First-principles data

According to r2SCAN, PbPo (lead polonide) in No. 225 has a calculated Eg of 0.64 eV.

According to LDA, Hf2ZrTiSe8 in No. 3 (remark: doubtful: the gap is so narrow that the bands may be crossed or inverted) has a calculated Eg of 0.08 eV.